Ca2NiAgC (space group P4/mmm), neutral C_Ni center, 30-atom cell by DFT-r2SCAN -> density of states within about 0.4 eV of the Fermi level 0.399 states/eV per atom
Ta3NbV2C3 (space group Cm), neutral C vacancy (next to 2 Nb, 3 Ta and 1 V), 27-atom cell by DFT-PBEsol -> density of states within about 0.4 eV of the Fermi level 0.573 states/eV per atom